{"formula": "CNTa₂", "sg": "Imm2", "case": "(1 0 0) face, slab thickness = 7.4 Å", "xc": "DFT (PBEsol)", "surface energy [J/m²]": 3.14}
{"formula": "Pt2Mo-type VNi2", "sg": "Immm", "case": "(010) surface, 5.3 Å film", "xc": "DFT (PBEsol)", "surface energy [J/m²]": 3.27}
{"formula": "La2Ni2I", "sg": "P-6m2", "case": "(11-20) surface, 6.1 Å film", "xc": "DFT-LDA", "surface energy [J/m²]": 1.14}
{"formula": "FeMn", "sg": "P4/mmm", "case": "(1 1 0) face, slab thickness = 10.3 Å", "xc": "MEAM (force field)", "surface energy [J/m²]": 1.94}
{"formula": "chalcopyrite copper indium ditelluride", "case": "(1 1 0) face, slab thickness = 4.4 Å", "xc": "DFT-LDA", "remark": "doubtful: it includes the strain energy of another functional's geometry", "surface energy [J/m²]": 0.41}
{"formula": "L10 NiPt", "sg": "P4/mmm", "case": "(110) surface, 9.5 Å film", "xc": "EAM (force field)", "surface energy [J/m²]": 2.48}
{"formula": "lithium gallium disulfide", "sg": "Pna2₁", "case": "(0 1 0) face, slab thickness = 15.8 Å", "xc": "DFT-LDA", "remark": "doubtful: it includes the strain energy of another functional's geometry", "surface energy [J/m²]": 0.62}
{"formula": "rock-salt LiCl", "sg": "Fm-3m", "case": "(110) surface, 9.0 Å film", "xc": "DFT (PBEsol)", "surface energy [J/m²]": 0.39}